Ag2HgSnS2TeSe (space group Cm) by PBEsol → heat of formation -0.2 eV/atom
Zn2Hg2SSe2Te (space group Pmm2) by r2SCAN → heat of formation -0.5 eV/atom
CaY2InN (space group P4/mmm) by PBEsol → heat of formation -1.0 eV/atom
SrRhAl4Si2 (space group P4/mmm) by r2SCAN → heat of formation -0.6 eV/atom
CdPbF6 (space group R-3) by r²SCAN+SOC → heat of formation -2.2 eV/atom
BaSrPd2As2 (space group P-3m1) by MACE-MPA-0 (machine-learned potential) → heat of formation -1.0 eV/atom
BaMg2Sb2 (space group P-3m1) by PET-OMat-S+D3(BJ) (machine-learned potential) → heat of formation -0.7 eV/atom
ScTiFe3Re (space group R3m) by MACE-MPA-0 (machine-learned potential) (remark: not the ground state) → heat of formation -0.2 eV/atom
LiSi2Sb3 (space group Imm2) by r2SCAN → heat of formation 0.0 eV/atom
InGa4PSb4 (space group R3m) by optB88-vdW (remark: doubtful: it includes the strain energy of another functional's geometry) → heat of formation -0.1 eV/atom
In3P2As (space group P63mc) by PET-MAD-S 1.6+D3(BJ) (machine-learned potential) → heat of formation -0.4 eV/atom
CsRb2InBrCl3 (space group Pm) by PET-OMat-S (machine-learned potential) → heat of formation -1.8 eV/atom
Y2Mn2Ga (space group Cmmm) by r²SCAN+rVV10 → heat of formation 0.0 eV/atom
H2AlBr5 (space group P1) by SG4 (remark: doubtful: it includes the strain energy of another functional's geometry) → heat of formation -0.7 eV/atom
Ag2ZnGeS4 (space group I-42m) by LDA → heat of formation -0.4 eV/atom; vs expt.: Ag2ZnGeS4 (phase not stated): formation enthalpy -449.2 kJ/mol, or -0.582 eV/atom (298 K)
B11 TiAu (space group P4/nmm) by PET-OMat-S (machine-learned potential) → heat of formation -0.5 eV/atom